Calculated properties

crystal; case; method; remark; result
rock salt Al0.67Sc0.33N with As on 2.08% of the anion sites; unstressed, disorder represented by a single Al32Sc16N47As quasirandom cell; r2SCAN+rVV10; not checked against measurements; lattice constant a 4.245 Å
Pt(MeCp)Me3 adsorbed on Si(111), with one Cl on each top Si atom; non-dissociative adsorption, θ = 0.87 nm⁻²; HSE06-D3//r2SCAN+rVV10; not checked against measurements; adsorption energy (negative if bound) -0.55 eV